1. the gas-phase dissociative ionization e⁻ + AlF2Cl → AlFCl + F⁺ + 2 e⁻: CCSD(T)//ωB97X-D3(BJ) (remark: not checked against measurements) thermochemical threshold at 0 K 24.01 eV
2. O-atom loss on electron ionization of gaseous WOF2 (products: WF2⁺ + O + 2 e⁻): B2GP-PLYP-D3(BJ)//ωB97X-D3(BJ) (remark: not checked against measurements) thermochemical threshold at 0 K 16.19 eV
3. gas-phase dissociative ionization e⁻ + BCl3(SMe2) → BCl3 + Me2S⁺ + 2 e⁻: r2SCAN-D4//ωB97X-D3(BJ) (remark: not checked against measurements) thermochemical threshold at 0 K 9.06 eV
4. gas-phase ion-pair formation e⁻ + InMe2(OiPr) → InMe(OiPr)⁺ + CH3⁻ + e⁻: r2SCAN-D4//ωB97X-D3(BJ) (remark: not checked against measurements) thermochemical threshold at 0 K 8.87 eV
5. gas-phase dissociative ionization e⁻ + FeCpCl(CO)2 → FeCp(CO)2⁺ + Cl + 2 e⁻: PBE0-D3(BJ)//ωB97X-D3(BJ) (remark: not checked against measurements) thermochemical threshold at 0 K 9.87 eV
6. dissociative electron capture by gaseous IrBr(CO) to give Ir(CO)⁻ and atomic bromine: B2GP-PLYP-D3(BJ)//ωB97X-D3(BJ) (remark: not checked against measurements) thermochemical threshold at 0 K 1.28 eV
7. gas-phase dissociative electron attachment e⁻ + GeH3(NHMe) → GeH2(NHMe) + H⁻: ωB97M-V//ωB97X-D3(BJ) (remark: not checked against measurements) thermochemical threshold at 0 K 2.61 eV
8. the gas-phase dissociative electron attachment e⁻ + TiF(OH)2 → TiF(OH) + OH⁻: ωB97M-V//ωB97X-D3(BJ) (remark: not checked against measurements) thermochemical threshold at 0 K 3.40 eV
9. the gas-phase dissociative ionization e⁻ + AlH3(NHMe2) → AlH2(NHMe2)⁺ + H + 2 e⁻: ωB97M-V//ωB97X-D3(BJ) (remark: not checked against measurements) thermochemical threshold at 0 K 9.00 eV
10. gas-phase ion-pair formation e⁻ + ZrCl4(NCMe) → ZrCl3(NCMe)⁺ + Cl⁻ + e⁻, NCMe: acetonitrile: B2GP-PLYP-D3(BJ)//ωB97X-D3(BJ) (remark: not checked against measurements) thermochemical threshold at 0 K 7.05 eV
11. the gas-phase dissociative ionization e⁻ + TeMeCl → TeCl + CH3⁺ + 2 e⁻: CCSD(T)//ωB97X-D3(BJ) (remark: not checked against measurements) thermochemical threshold at 0 K 12.02 eV
12. the gas-phase dissociative electron attachment e⁻ + GeHI2 → GeI2⁻ + H: B2GP-PLYP-D3(BJ)//ωB97X-D3(BJ) (remark: not checked against measurements) thermochemical threshold at 0 K -0.41 eV
13. the gas-phase dissociative ionization e⁻ + TiF4(NHMe2) → TiF3(NHMe2) + F⁺ + 2 e⁻: B2GP-PLYP-D3(BJ)//ωB97X-D3(BJ) (remark: not checked against measurements) thermochemical threshold at 0 K 22.79 eV
14. gas-phase dissociative ionization e⁻ + BMe2(AsH3) → BMe2 + AsH3⁺ + 2 e⁻: B2GP-PLYP-D3(BJ)//ωB97X-D3(BJ) (remark: not checked against measurements; the neutral has a lower form) thermochemical threshold at 0 K 10.12 eV
15. the gas-phase dissociative electron attachment e⁻ + TiCl2(OH) → TiCl(OH)⁻ + Cl: PBE0-D3(BJ)//ωB97X-D3(BJ) (remark: not checked against measurements) thermochemical threshold at 0 K 3.99 eV
16. the gas-phase dissociative ionization e⁻ + SiMe2(NCO) → SiMe(NCO)⁺ + CH3 + 2 e⁻: CCSD(T)//ωB97X-D3(BJ) (remark: not checked against measurements) thermochemical threshold at 0 K 10.74 eV
17. the gas-phase dissociative electron attachment e⁻ + Mo(NtBu)2(NH2) → Mo(NtBu)2⁻ + NH2: ωB97M-V//ωB97X-D3(BJ) (remark: not checked against measurements) thermochemical threshold at 0 K 2.68 eV
18. the gas-phase dissociative ionization e⁻ + SiMe2(OtBu) → SiMe(OtBu) + CH3⁺ + 2 e⁻: B2GP-PLYP-D3(BJ)//ωB97X-D3(BJ) (remark: not checked against measurements) thermochemical threshold at 0 K 11.98 eV
19. the gas-phase dissociative ionization e⁻ + YF2 → YF⁺ + F + 2 e⁻: CCSD(T)//ωB97X-D3(BJ) (remark: not checked against measurements) thermochemical threshold at 0 K 12.88 eV
20. gas-phase dissociative electron attachment e⁻ + SeH(vinyl) → Se(vinyl)⁻ + H: ωB97M-V//ωB97X-D3(BJ) (remark: not checked against measurements) thermochemical threshold at 0 K 1.05 eV
21. gas-phase dissociative ionization e⁻ + SiHMe → SiMe + H⁺ + 2 e⁻: ωB97M-V//ωB97X-D3(BJ) (remark: not checked against measurements) thermochemical threshold at 0 K 16.71 eV
22. gas-phase ion-pair formation e⁻ + HfCp2(NH2)2 → HfCp2(NH2)⁺ + NH2⁻ + e⁻: PBE0-D3(BJ)//ωB97X-D3(BJ) (remark: not checked against measurements) thermochemical threshold at 0 K 8.33 eV
23. dissociative electron ionisation of an isolated AsF2Cl molecule giving neutral AsF2, Cl⁺ and 2 outgoing electrons: CCSD(T)//ωB97X-D3(BJ) (remark: not checked against measurements) thermochemical threshold at 0 K 16.36 eV
24. the gas-phase dissociative ionization e⁻ + TaO(OMe)3 → Ta(OMe)3 + O⁺ + 2 e⁻: r2SCAN-D4//ωB97X-D3(BJ) (remark: not checked against measurements) thermochemical threshold at 0 K 21.86 eV